Task: estimate the PBEsol on HSE06 geometries result for an Al dopant on a Sn site in rutile SnO2 (P4_2/mnm) (charge 0, spin 1/2, about C2v symmetry, nucleus: Sn with 6 O at 2.06 to 2.11 Å, 4.8 Å from the atom with the most spin) (remark: the isotropic part lacks core polarization).
Answer: isotropic ¹¹⁹Sn hyperfine coupling constant A_iso 22.2 MHz and anisotropic ¹¹⁹Sn hyperfine coupling constant b (A∥ = a + 2b) 0.40 MHz

Task: estimate the PBE0-D3(BJ)//ωB97X-D3(BJ) result for the H⁺ + F + 2e⁻ channel in the electron ionization of gas-phase HF (remark: not checked against measurements).
Answer: thermochemical onset at 0 K 19.26 eV

Q: What does PBE0-D3(BJ) give for gaseous ZrCl3(hmds) (hmds: bis(trimethylsilyl)amido)?
A: The r_min(Zr–Cl), centre to ligand is 2.340 angstrom, the maximum Zr-Cl distance between the central atom and its ligands is 2.354 angstrom, the d(Zr-N), centre to ligand is 1.989 angstrom, the IAO net atomic charge on the central zirconium atom is 1.31 e and the q(Zr) of the central atom from Bader analysis is 2.38 e.

Q: What does ωB97M-V//ωB97X-D3(BJ) give for gaseous Si(OH)(OMe)3 (name: hydroxytrimethoxysilane)?
A: The energy change of the cation on relaxation from the neutral geometry is -0.75 eV.

Q: What does r2SCAN+rVV10 give for a 7-layer stack of BN in Ab Bc Ca Ab Bc Ca Ab stacking (sites lettered from the bottom, anions in capitals) (remark: not checked against measurements)?
A: The VB edge position at K relative to E_vac on the upper side is -5.355 eV, the fraction of the VBM state localized on layer 1 from the bottom is 100 %, the fraction of the VBM state localized on layer 2 from the bottom is 0.00 %, the fraction of the VBM state localized on layer 3 from the bottom is 0.00 %, the fraction of the VBM state localized on layer 4 from the bottom is 0.00 % and the fraction of the VBM state localized on layer 5 from the bottom is 0.00 %.

Q: What does r2SCAN on HSE06 geometries give for La on Hf's site in monoclinic HfO2 (P21/c) (charge +1, spin 1, about C1 symmetry, nucleus: Hf with 7 O at 2.04 to 2.18 Å, 2.04 Å from the atom with the most spin) (remark: a lower, rearranged state exists)?
A: The local spin population from Voronoi analysis is -0.020 electrons.

Task: estimate the ωB97X-D3(BJ) result for gaseous Ga(MeCp)Me2⁻ (doublet, anion of: dimethyl(methylcyclopentadienyl)gallium).
Answer: Ga partial atomic charge (Hirshfeld) 0.17 e, net charge on the methylcyclopentadienyl ligand from Hirshfeld population analysis -0.57 e, lowest sum of Hirshfeld atomic charges over one CH3 ligand -0.31 e, highest Hirshfeld charge on any one methyl ligand -0.29 e, Hirshfeld Nα − Nβ for the Ga atom 0.65 and Hirshfeld-partitioned spin population of the methylcyclopentadienide ligand 0.16

Task: estimate the r2SCAN+rVV10 result for AlN (wurtzite), Zn content 25% and Si content 25% of cation sites (σ = 0, Al24Zn12Si12N48 SQS (one configuration), homogeneous P reversal, wurtzite → h-BN-like → inverted wurtzite).
Answer: transition-state cell volume normalised by the number of cation sites 19.73 Å3, transition-state c/a ratio 1.306 and theoretical energy gap (at the transition state) 2.1 eV